Crystal; Case; Functional; Kinetic energy of the Ga along the normal (at 121.84 fs) [eV]; Kinetic energy of the Ga along the normal (at 143.61 fs) [eV]; Kinetic energy of the Ga along the normal (at 173.87 fs) [eV]; Kinetic energy of the Ga along the normal (at 208.25 fs) [eV]
bare (110)-oriented GaSb surface; recoil ejection of Ga from the surface, T = 0 K, cell area A = 1.58 nm², E_recoil = 5.505 eV, outward and ⊥ surface, Ga bound to 3 substrate Sb atoms, height −0.77 Å relative to the topmost atom, single trajectory; r2SCAN molecular dynamics; 1.70; 1.32; 0.96; 0.80